Calculated properties

At the DFT-r2SCAN level, a (110)-oriented surface of monoclinic CaMgAl2Si2N6 (space group Pc) (remark: may be polar) shows an E_surf of 2.0 J m⁻².

According to r2SCAN with independent particles and HSE06's gap, at long wavelengths, Li8Ca5MgSi4N12 (space group P2/m) (gap: HSE06, wavelength: 589, thickness: 500) has a static refractive index in the independent-particle approximation of 2.07 and a zero-frequency birefringence at the independent-particle level of 0.050.

At the DFT-r2SCAN level, tetragonal AlTaO4 (space group P42/n) shows a bulk modulus K of 118 GPa.

At the the study of a defect in HSE06 (with r2SCAN+rVV10's lattice and size correction) level, Th on Sr's site in SrPbW2O8 (space group I-4) shows a HSE06 donor ionization energy of 0.71 eV, an acceptor transition level of the defect above the valence band maximum (HSE06) of 4.09 eV and a deepest defect level from the nearest band edge (HSE06) of 1.01 eV.

According to DFT-HSE06, tetragonal AgCuHgSnS4 (space group I-4) has a magnetization M of 0.0 μ_B/atom.

At the DFT-r2SCAN level, Ca13Pb2Ti15Tc2O48 (space group P1) shows a cell volume per atom of 11 Å3/atom.

According to DFT-r2SCAN, rhombohedral Ni8Ti7TaO24 (space group R3) (remark: the magnetic order is undecided) has a magnetization M of 0.4 μ_B/atom.

According to DFT-r2SCAN, cubic Ni8AgBe3Si4 (space group Pm-3m) has a modulus of rigidity (G) of 47.7 GPa and a modulus of elasticity of 133 GPa.

According to DFT-r2SCAN, Tl4UO5 (space group I4/m) has a calculated smallest valence-to-conduction band separation at the same k-point of 1.51 eV.

According to DFT-PBEsol, the (10-11) surface of nickeline (NiAs) (space group P63/mmc) (no spin) (remark: perhaps lowered by a distortion) has an E_surf of 1.0 J m⁻².

At the DFT-r2SCAN level, orthorhombic MgIn2S4 (space group Pnma) shows an electronic dielectric permittivity ε_el (r2SCAN meta-GGA) of 5.78.

According to DFT-r2SCAN, tetragonal Ni14CuZn5N4 (space group P4/m) has a crystal density of 8.38 g/cm³, a decomposition energy (negative if stable) of 9 meV/atom, a cohesive energy per atom of 4.14 eV atom⁻¹ and a DOS at the Fermi level of 0.62 per eV per atom.

According to DFT-r2SCAN, a (110)-oriented surface of cubic LuAlO3 (space group Ia-3) has an E_surf of 1.8 J m⁻².

According to DFT-r2SCAN, monoclinic La2NdCuAl2O9 (space group C2/c) has a formation enthalpy of -3.1 eV atom⁻¹.

According to DFT-r2SCAN, the (11-20) surface of Bi13O20 (space group R3) has an E_surf of 0.5 J m⁻².

At the HSEsol level, Bi2Sb2F15 (space group P1) shows a calculated smallest valence-to-conduction band separation at the same k-point of 5.22 eV, a calculated E_g^SOC of 4.92 eV, a crystal density of 5.01 g/cm³ and a decomposition energy (negative if stable) of 5 meV/atom.